Computed values

LaNiRuGe2 (I-4m2, No. 119), Ge_Ru^{0} center, 25-site supercell by vdW-DF -> electronic density of states near the Fermi level (within about 0.4 eV) 0.596 states/eV per atom
Be17Zr2 (R-3m, No. 166), V_Be^{0} center (12-fold site), 38-site supercell by v2-sregTM -> electronic density of states near the Fermi level (within about 0.4 eV) 0.193 states/eV per atom
MnRhP (Pnma) by HSE06 -> electronic density of states near the Fermi level (within about 0.4 eV) 0.267 states/eV per atom, spin polarization P close to the Fermi level -5.28 %, max. atomic spin moment m_s 3.827 μB
Pd2In3 (P-3m1, No. 164), Nb_Pd center, sublattice concentration 1/12 by HSE06 -> electronic density of states near the Fermi level (within about 0.4 eV) 0.292 states/eV per atom
Rh3BSn (I4/mcm, No. 140), Ga_Sn center, sublattice concentration 1/6 by HSE06 -> electronic density of states near the Fermi level (within about 0.4 eV) 0.347 states/eV per atom
La2Ru2CGe2 (C2/m), Ca substituting for La, 1 in 8 by HSE06 -> electronic density of states near the Fermi level (within about 0.4 eV) 0.354 states/eV per atom
PtTe (R-3m, No. 166), Re_Pt center, sublattice concentration 1/14 by TM -> electronic density of states near the Fermi level (within about 0.4 eV) 0.476 states/eV per atom
Y2PtSi3 (P6/mmm, No. 191), Sb_Si center, sublattice concentration 1/12 by r2SCAN+SOC -> electronic density of states near the Fermi level (within about 0.4 eV) 0.302 states/eV per atom
K2ZrTaO6 (Fm-3m, No. 225) by r2SCAN -> electronic density of states near the Fermi level (within about 0.4 eV) 0.476 states/eV per atom
1T-vanadium disulfide by rVV10 -> electronic density of states near the Fermi level (within about 0.4 eV) 0.631 states/eV per atom, spin polarization P close to the Fermi level 9.91 %, max. atomic spin moment m_s 0.561 μB
TiW2Mo4Al (R-3m, No. 166) by SG4 -> electronic density of states near the Fermi level (within about 0.4 eV) 0.805 states/eV per atom
HfRh2Ga (P4/mmm, No. 123), Hf_Rh^{0} center, 32-site supercell by r2SCAN -> electronic density of states near the Fermi level (within about 0.4 eV) 0.445 states/eV per atom
Ti4TaRu3Al2 (P4mm, No. 99), V_Al^{0} center (next to 4 Al, 2 Ru and 8 Ti), 40-site supercell by PBEsol -> electronic density of states near the Fermi level (within about 0.4 eV) 0.801 states/eV per atom
Hf5Co4Pd (P4/mmm, No. 123), V_Hf^{0} center (site 3 of 3), 40-site supercell by r2SCAN -> electronic density of states near the Fermi level (within about 0.4 eV) 0.553 states/eV per atom, spin polarization P close to the Fermi level 38.56 %, total spin moment per cell 16.77 μB, max. atomic spin moment m_s 1.545 μB
Ta2MoGa (P4/mmm, No. 123), Al_Ga center, sublattice concentration 1/8 by BEEF-vdW -> electronic density of states near the Fermi level (within about 0.4 eV) 0.601 states/eV per atom
Ba3Ga2Si2 (C2/m, No. 12), Ge_Si center, sublattice concentration 1/10 by PBEsol (remark: doubtful: it relaxed to a cell whose proportions differ from the given one's by over 8%) -> electronic density of states near the Fermi level (within about 0.4 eV) 0.506 states/eV per atom
La2NiPdZn (Cm, No. 8) by OFR2 -> electronic density of states near the Fermi level (within about 0.4 eV) 0.779 states/eV per atom
Rh7Ni2 (P-31m, No. 162) by r2SCAN+rVV10 -> electronic density of states near the Fermi level (within about 0.4 eV) 1.304 states/eV per atom, spin polarization P close to the Fermi level -1.60 %, max. atomic spin moment m_s 0.913 μB
B2 CoAl (Pm-3m) by LDA -> electronic density of states near the Fermi level (within about 0.4 eV) 0.508 states/eV per atom
La2Pd4Ga3Si (C222, No. 21), Cd_Ga center (4-fold site), sublattice concentration 1/9 by HSE06 -> electronic density of states near the Fermi level (within about 0.4 eV) 0.447 states/eV per atom
In4GeS3 (I4/mmm, No. 139) by HISS (remark: doubtful) -> electronic density of states near the Fermi level (within about 0.4 eV) 0.215 states/eV per atom
orthorhombic ruthenium diboride, Nb_Ru center, sublattice concentration 1/8 by optB88-vdW -> electronic density of states near the Fermi level (within about 0.4 eV) 0.215 states/eV per atom
LaZnSi (P-6m2, No. 187), Au_Zn center, sublattice concentration 1/8 by r2SCAN+SOC -> electronic density of states near the Fermi level (within about 0.4 eV) 0.590 states/eV per atom
La2Cu3Ga6 (P31m, No. 157) by r2SCAN+SOC -> electronic density of states near the Fermi level (within about 0.4 eV) 0.488 states/eV per atom
Ca3Cu2Ni2As4 (P-3m1), neutral Cu vacancy, 33-atom cell by LDA -> electronic density of states near the Fermi level (within about 0.4 eV) 0.430 states/eV per atom
LaCuZnGa2 (I-4m2), Li substituting for Cu, 1 in 5 by PBEsol -> electronic density of states near the Fermi level (within about 0.4 eV) 0.437 states/eV per atom
Hf3Zr4N7 (R3, No. 146), Cl_N center (site 2 of 3), sublattice concentration 1/14 by HSE06 -> electronic density of states near the Fermi level (within about 0.4 eV) 0.289 states/eV per atom
Zr5TiC6 (P-1, No. 2), Cl_C center (next to 6 Zr), sublattice concentration 1/18 by HSE06 -> electronic density of states near the Fermi level (within about 0.4 eV) 0.136 states/eV per atom
Hf5Nb3CN7 (Pm), neutral Nb vacancy (site 2 of 3), 32-atom cell by PBEsol -> electronic density of states near the Fermi level (within about 0.4 eV) 0.285 states/eV per atom
RhPt2Zn (Cmmm, No. 65), V_Pt^{0} center, 32-site supercell by PBEsol -> electronic density of states near the Fermi level (within about 0.4 eV) 0.791 states/eV per atom
Nb3SnS6 (P6322, No. 182), Sb_Nb center (site 2 of 2), sublattice concentration 1/12 by PBEsol -> electronic density of states near the Fermi level (within about 0.4 eV) 0.324 states/eV per atom
Ti2In5 (P4/mbm, No. 127), Zr_Ti center, Zr doping level: 25% by r2SCAN+D3(BJ) -> electronic density of states near the Fermi level (within about 0.4 eV) 0.596 states/eV per atom